First-principles data

CoNiCu6 (R3m), (11-20) surface, 3.7 Å film | PET-OMat-S (machine-learned potential) | surface energy σ: 1.9 J/m2
ZrCu2Na2S4 (C2/m) | MACE-MPA-0 (machine-learned potential) | average volume per atom: 19 Å³ per atom
MgCaP2Se6, neutral Mg_P in a sheet, calculated in a cell of 30 atoms | hybrid DFT (HSE06) (remark: doubtful) | net magnetic moment of the simulation cell (spin only): 3 μB
Zn2Cd3Se2Te3 (Cm), Au_Cd (next to 4 Se), 1-in-9 replacement | DFT (r2SCAN) | a-axis lattice constant: 7.585 angstrom | b lattice parameter: 4.378 angstrom | lattice parameter c: 18.05 angstrom | average of the 4 shortest interatomic distances from the doping site: 2.608 angstrom | volumetric strain based on volume per atom: -0.965 %
HfNb2P (Cmcm) | DFT (PBEsol) | ΔHf: -0.8 eV/atom
Co2MoTi3Si3 (Amm2), (010) surface plane, film thickness 16.1 Å | hybrid DFT (HSE06) (remark: doubtful: it includes the strain energy of another functional's geometry) | surface energy σ: 2.8 J/m2
Ca2Pt2Pd2P3 (I-4m2), neutral Pd-on-P antisite (4-fold site), 36-atom cell, from the pure elements | DFT (r2SCAN) | defect formation enthalpy ΔHf: 3.3 eV
TiZrSrBaO6 (F-43m) | rigid-ion Morse (force field) (remark: doubtful: the cell and its end members may not have kept one structure) | enthalpy of mixing ΔH_mix from the Fm-3m end members Ba2ZrTiO6 and Sr2ZrTiO6: 3.162 meV/atom
Y5Si3 (P63/mcm), Pd substituting for Y (8-fold site), 5% Pd | DFT (LDA) | mean density of states in a window of roughly ±0.4 eV centred on EF: 0.680 states/eV per atom
Ru3NbTi2, (110) surface slab, around 9 Å thick, {110} surface in the parent cubic setting | DFT (r2SCAN) | WF: 4.5 eV
RbAu2PSe4 (I222) | PBEsol+D3(BJ) | calculated band gap: 1.4 eV
NiAs-type aluminium arsenide (P63/mmc), Nb_Al, 1-in-36 replacement | DFT (PBEsol) (remark: doubtful) | mean density of states in a window of roughly ±0.4 eV centred on EF: 0.256 states/eV per atom
AlTiN2 (R-3m) | DFT (PBEsol) | mean density of states in a window of roughly ±0.2 eV centred on EF: 0.323 states/eV per atom | average Fermi velocity: 5.083 10⁵ m/s
Cs2NiCl5 (I4mm), (100) surface, 18.0 Å film | r²SCAN+rVV10 (remark: doubtful: it includes the strain energy of another functional's geometry) | surface energy σ: 0.2 J/m2
monoclinic CaGe2O5, Sn_Ca, 1-in-4 replacement | r²SCAN+D3(BJ)-ATM | substitution energy E_sub: 5.6 eV
Ti3NbO8 (Cm), F_O (site 3 of 8), 1-in-24 replacement | GFN1-xTB (tight binding) | mean density of states in a window of roughly ±0.4 eV centred on EF: 0.472 states/eV per atom
GaFe2 (P21/m) | PBEsol+DMFT | maximum long-time d-shell magnetic moment in the paramagnetic phase: 1.888 μB | maximum equal-time d-shell moment: 2.379 μB
gamma-lithium iron dioxide (I41/amd), (001) surface plane, film thickness 6.1 Å | r²SCAN+rVV10 | mean density of states in a window of roughly ±0.2 eV centred on EF: 0.238 states/eV per atom | spin polarization ratio near the Fermi energy: -67.30 % | highest spin magnetic moment among all atomic sites: 4.108 μB
Mo2W3Ta (P4/mmm), Bi_W (next to 4 Mo and 4 W), 1-in-12 replacement | r²SCAN+rVV10 | mean density of states in a window of roughly ±0.4 eV centred on EF: 0.526 states/eV per atom
Cu7Pt4Co (P2/m) | MACE-MPA-0 (machine-learned potential) | bulk elastic modulus: 174 GPa
Sr10Si10O (C2/m), neutral Si vacancy (6-fold site), 42-atom cell, from the pure elements | r²SCAN+D4+SOC (remark: doubtful: it includes the strain energy of another functional's geometry) | defect formation enthalpy ΔHf: 1.7 eV
scandium oxide chloride (ScOCl) (Pmmn), two-dimensional crystal, 1 monolayer | r²SCAN+rVV10 | E_vac − E_VBM: 8.7 eV
W2Co4SiGe3 (Amm2) | r²SCAN+rVV10 | mean density of states in a window of roughly ±0.4 eV centred on EF: 0.682 states/eV per atom
Al4P3As (P3m1), (11-20) surface plane, film thickness 3.9 Å | DFT (LDA) | E_vac − E_VBM: 6.1 eV